When NiPdF$_{6}$ (R$\bar{3}$) is calculated with r²SCAN+U, the net magnetic moment is 0.2 μB/atom. Experiment gives NiPdF6 (R-3) a saturation moment per atom of 0.177 μB (LiSbF6 type, 4.2 K, magnetization vs 1/H).

When Y$_{2}$P$_{4}$O$_{13}$ (C222$_{1}$) is calculated with hybrid DFT (HSE06), the calculated band gap is 7.6 eV.

We ran DFT (r2SCAN) on ordered Ga$_{0.5}$Al$_{0.5}$Sb (R3m) and found that its electronic permittivity by r2SCAN is 12.28.

We ran DFT (r2SCAN) on C15 YNi$_{2}$ and found that its bulk modulus is 129 GPa.

We ran DFT (r2SCAN) on Gd2Co2Al (Immm) and found that its shear modulus is 31 GPa and its Young's modulus is 82 GPa.

We ran DFT (r2SCAN) on V$_{12}$FeGa$_{3}$ (Pmmm) and found that its net magnetic moment is 0.1 μB/atom.

We ran r²SCAN+rVV10 on VTe$_{4}$ (P4/mcc) and found that its volume is 30 Å³/atom.

When Fe$_{5}$Ni$_{4}$ (I4/mmm) is calculated with DFT (r2SCAN), the volume is 11 Å³/atom.

When Sb$_{3}$AsTe$_{6}$ (P2$_{1}$/m) is calculated with r²SCAN+rVV10, the density is 5.96 g/cm³, the energy above competing phases is 42 meV/atom and the cohesive energy is 2.70 eV/atom.

We ran vdW-DF3-opt2 on WSeS (P$\bar{6}$m2) and found that its net magnetic moment is 0.0 μB/atom.

When Ta3Sn (Pm-3n) is calculated with DFT (r2SCAN), the formation energy is -0.1 eV/atom.

We ran hybrid DFT (HSE06) on Hg$_{3}$BeSe$_{4}$ (I$\bar{4}$2m) and found that its calculated band gap is 0.8 eV.